First-principles data

Q: What does HSE06 give for H in an interstitial position in AgCu3O2 [R-3m]?
A: The transition level above valence band (+1/0) is 1.35 eV, the transition level below conduction band (+1/0) is 0.60 eV, the transition level above valence band (0/-1) is 1.91 eV and the transition level below conduction band (0/-1) is 0.04 eV.

Task: estimate the r²SCAN with HSE06 band edges result for the Ir vacancy in skutterudite IrAs3 (remark: further charges may be stable).
Answer: transition level above valence band (-2/-3) 0.17 eV and transition level below conduction band (-2/-3) 0.58 eV

Q: What does DD-RSH-CAM give for an Al dopant on a Ge site in GeSe2 [Fdd2] (crystallographic site 8a located at 0, 0, 0) (remark: further charges may be stable)?
A: The transition level above valence band (0/-1) is 0.81 eV and the transition level below conduction band (0/-1) is 2.20 eV.

Task: estimate the r²SCAN with HSE06 band edges result for N on the Ga site in Ga2AlN3 [Imm2].
Answer: transition level above valence band (-1/-2) 3.70 eV and transition level below conduction band (-1/-2) 0.06 eV

Q: What does HSE06 give for a P dopant on a Si site in thortveitite-type Y2Si2O7?
A: The transition level above valence band (+1/-1) is 5.39 eV and the transition level below conduction band (+1/-1) is 1.21 eV.

Q: What does HSE06 give for Sb on Ge's site in kyanite-type Al2GeO5 [P-1] (site 2i at 0.21 0.7 0.07)?
A: The transition level above valence band (+1/0) is 3.97 eV, the transition level below conduction band (+1/0) is 2.07 eV, the transition level above valence band (0/-1) is 4.34 eV and the transition level below conduction band (0/-1) is 1.70 eV.

Task: estimate the PBE0 result for a Mg dopant on a Hf site in HfO2 [Pca21] (remark: the host may rearrange around Mg_Hf(+1); the host may rearrange around Mg_Hf(0)).
Answer: transition level above valence band (+1/0) 1.15 eV

Q: What does HSE06 give for the W–Sr complex (W_Hf–Sr_Hf) in ordered Hf0.5Zr0.5O2 [Pc] (ordered alloy structure) (remark: some electrons of Sr_Hf–W_Hf(-5) may be the host's own; Sr_Hf–W_Hf(-5) may not be converged)?
A: The transition level above valence band (-3/-5) is 5.18 eV and the transition level below conduction band (-3/-5) is 0.41 eV.

Q: What does HSE06 give for the Sn vacancy in MgSn2O5 [Cmcm]?
A: The transition level above valence band (-2/-3) is 2.98 eV and the transition level below conduction band (-2/-3) is 0.62 eV.

Task: estimate the r²SCAN with HSE06 band edges result for interstitial H in Li8N2Te [I41md] (remark: further charges may be stable).
Answer: transition level above valence band (+1/-1) 2.36 eV and transition level below conduction band (+1/-1) 1.03 eV

Task: estimate the HSE06 result for interstitial Li in B [Pnnm].
Answer: transition level above valence band (+1/0) 2.17 eV and transition level below conduction band (+1/0) 0.04 eV

Q: What does HSE06 give for O on the Cl site in ScOCl [Pmmn]?
A: The transition level above valence band (+1/0) is 1.32 eV, the transition level below conduction band (+1/0) is 4.68 eV, the transition level above valence band (0/-1) is 1.71 eV and the transition level below conduction band (0/-1) is 4.29 eV.

Q: What does r²SCAN with HSE06 band edges give for a Te dopant on an As site in SrGa2As2 [P2/m] (Wyckoff position 2n (0.26, 0.5, 0.53))?
A: The transition level above valence band (+1/0) is 0.82 eV and the transition level below conduction band (+1/0) is 0.01 eV.

Q: What does r²SCAN+rVV10 with HSE06 band edges give for interstitial Cs in Cs2Rb3Br5 [C2/m]?
A: The transition level above valence band (+1/0) is 4.99 eV and the transition level below conduction band (+1/0) is 0.21 eV.

Task: estimate the HSE06 result for the vacancy–C complex (V_Al–C_As) in AlAs (remark: C_As–v_Al(0) can rearrange into a lower defect; C_As–v_Al can rearrange into a lower defect).
Answer: transition level above valence band (0/-1) 0.37 eV and transition level below conduction band (0/-1) 1.72 eV

Task: estimate the HSE06 result for the N self-interstitial in MgGeN2 [Cm].
Answer: transition level above valence band (+2/+1) 0.08 eV, transition level below conduction band (+2/+1) 2.68 eV, transition level above valence band (+1/0) 0.93 eV, transition level below conduction band (+1/0) 1.83 eV, transition level above valence band (0/-1) 1.91 eV and transition level below conduction band (0/-1) 0.85 eV

Q: What does HSE06 give for a vanadium dopant on a Li site in Li4WO5 [P-1] (site multiplicity 2, Wyckoff letter i, coordinates 0.07, 0.19, 0.7) (remark: further charges may be stable)?
A: The transition level above valence band (+4/+3) is 1.65 eV, the transition level below conduction band (+4/+3) is 3.41 eV, the transition level above valence band (+3/+2) is 2.15 eV, the transition level below conduction band (+3/+2) is 2.91 eV, the transition level above valence band (+2/+1) is 3.51 eV and the transition level below conduction band (+2/+1) is 1.55 eV.

Q: What does DD-RSH-CAM give for the S vacancy in InS [I4/mmm]?
A: The transition level above valence band (+2/+1) is 0.67 eV, the transition level below conduction band (+2/+1) is 0.00 eV, the transition level above valence band (+1/0) is 0.67 eV and the transition level below conduction band (+1/0) is 0.00 eV.

Task: estimate the HSE06 result for a F dopant on an O site in anorthite (CaAl2Si2O8) [P-1] (site multiplicity 2, Wyckoff letter i, coordinates 0.01, 0.07, 0.33).
Answer: transition level above valence band (+1/-1) 4.79 eV and transition level below conduction band (+1/-1) 1.93 eV

Q: What does r²SCAN+rVV10 with HSE06 band edges give for a S dopant on a F site in NbOF3 [Cmcm] (Wyckoff position 8g (0.22, 0.29, 0.25)) (remark: further charges may be stable)?
A: The transition level above valence band (+3/+2) is 3.03 eV, the transition level below conduction band (+3/+2) is 1.01 eV, the transition level above valence band (+2/0) is 3.12 eV, the transition level below conduction band (+2/0) is 0.92 eV, the transition level above valence band (0/-1) is 3.19 eV and the transition level below conduction band (0/-1) is 0.86 eV.

Task: estimate the r²SCAN with HSE06 band edges result for the Mg vacancy in Ca2Mg2GeSi [P4mm].
Answer: transition level above valence band (0/-1) 0.01 eV, transition level below conduction band (0/-1) 0.48 eV, transition level above valence band (-1/-2) 0.04 eV and transition level below conduction band (-1/-2) 0.45 eV

Task: estimate the HSE06 result for a Zr dopant on a Sc site in ScAlTeO6 [P-31c].
Answer: transition level above valence band (+1/-1) 4.17 eV and transition level below conduction band (+1/-1) 1.12 eV

Q: What does HSE06 give for an Au dopant on a La site in A-La2O3?
A: The transition level above valence band (+4/+3) is 0.33 eV, the transition level below conduction band (+4/+3) is 4.95 eV, the transition level above valence band (+3/+2) is 0.74 eV, the transition level below conduction band (+3/+2) is 4.54 eV, the transition level above valence band (+2/0) is 1.27 eV and the transition level below conduction band (+2/0) is 4.01 eV.

Task: estimate the r²SCAN with HSE06 band edges result for the Hf vacancy in Hf2RuPdBi2 [I-42d] (remark: further charges may be stable).
Answer: transition level above valence band (-1/-2) 0.22 eV, transition level below conduction band (-1/-2) 0.33 eV, transition level above valence band (-2/-3) 0.34 eV, transition level below conduction band (-2/-3) 0.21 eV, transition level above valence band (-3/-4) 0.50 eV and transition level below conduction band (-3/-4) 0.05 eV